Calculated properties

[r2SCAN ΔSCF on r2SCAN+rVV10 geometries] α-cristobalite SiO2(101) with 4.9 single silanols per nm², N atom (in C8H14HfNO; bonded to 2 C and Hf) of the adsorbed product of the step O-Hf(C5H5)(NMe2)2* + MeOH → O-Hf(C5H5)(NMe2)(OMe)* + HNMe2 (earlier: HfCp(NMe2)3 binds at O-H and loses NMe2 as HNMe2), coverage 0.61 per nm² (remark: not checked against measurements; the product may have lower forms): core-level shift of N 1s, referenced to N bonded to 2 C and Hf in isolated HfCp(NMe2)3, mean of 3 such atoms = 0.32 eV, initial-state component of the N 1s core-level shift (CLS) with respect to N bonded to 2 C and Hf in the free HfCp(NMe2)3 molecule, averaged over the 3 such atoms = 0.80 eV, ΔEFS(N 1s) relative to N bonded to 2 C and Hf in gaseous HfCp(NMe2)3, mean over 3 such atoms = -0.48 eV
[LC-ωPBE-D3(BJ)/SMD//B3LYP-D4] Si(OH)₂F-CH₃ + H₂SO₅ reaction in water (Si–C bond oxidation, low-k OSG cluster model), 3 further explicit waters, etchant at 1 mol/L, its parts already together, multistep oxidation (remark: this method missed its lab check; the change with temperature is unreliable): decadic logarithm of the Eyring–Polanyi rate per bond in s⁻¹ at 80 °C with the pre-formed etchant complex at 1 mol dm⁻³ = -13.5, decadic logarithm of the Eyring–Polanyi rate per bond in s⁻¹ at 130 °C with the pre-formed etchant complex at 1 mol dm⁻³ = -11.4